DFT results

When the (061) surface of CdC10N2H8I2 [Cmmm] (ending in 2 H (out of CdC2N2H4) over 2 H, half a plane of C8I2, CdC2N2H2 (out of CdC2N2H4) and 2 H) is calculated with r2SCAN+rVV10, the surface energy per unit area is 0.16 J m-2.
We ran HSE06 on the C_P defect in KP3Zn4 [No. 166] (3b site (0, 0, 0.5)) and found that its charge-state transition level (-/0) referenced to the VBM is 0.01 eV and its charge-state transition level (-/0) under the CBM is 1.19 eV.
When the Li_Cd defect in CdTe2Zn [No. 156] is calculated with HSE06, the charge-state transition level (-/0) referenced to the VBM is 0.08 eV and the charge-state transition level (-/0) under the CBM is 1.61 eV.
When the CdGe2Ho2 (100) surface [No. 127] (top layer half a plane of Cd, then Ge) is calculated with r²SCAN, the average surface stress (fxx + fyy)/2 (positive in tension) is 0.6 N/m.